Calculated properties

Formula	System	Functional	Remark	Thermodynamic charge transition level ε(+3/+2) referenced to the GaAs valence band maximum [eV]	Thermodynamic charge transition level ε(+2/+1) referenced to the GaAs valence band maximum [eV]	Thermodynamic charge transition level ε(+1/0) referenced to the GaAs valence band maximum [eV]
Ga vacancy near the interface of Al₂O₃ on the Ga-terminated surface of GaAs(001)	site 3.2 Å inside GaAs from interface 1, where the upper (001) face of GaAs, terminated by cations, meets Al₂O₃, with 4 As nearest neighbours	HISS	one site in one model; a metastable level in HSE06; includes a wider rearrangement of the stack; the defect moves or rebonds away from this site; not converged with the cell's size; the same calculation in HSE06 missed its lab check	0.48	0.36	1.46